Computed values

| formula | space group | system | method | bulk modulus [GPa] |
|---|---|---|---|---|
| CrIr2Te4 | C2/m, #12 | - | PET-OMat-S (machine-learned potential) | 58 |
| Ba5Se4Te | I4/m, #87 | on the lattice of Sr5Se4Te | DFT (PBEsol) | 73 |
| PdCo2RhO6 | R3, #146 | R3 order with 50% unlike pairs | CHGNet 0.3.0 (machine-learned potential) | 139 |
| BeCd2SSe2 | Cm, #8 | - | DFT (PBEsol) | 62 |
| Sr10N4SeS3 | P1, #1 | - | DFT (PBEsol) | 51 |
| La2FeRhGe4 | Amm2 | - | MACE-MPA-0 (machine-learned potential) | 81 |
| Pt2ZnSi | P21/m, #11 | - | MACE-MPA-0 (machine-learned potential) | 112 |
| Ca2ZrO2Se2 | I4/mmm, #139 | - | DFT (PBEsol) | 84 |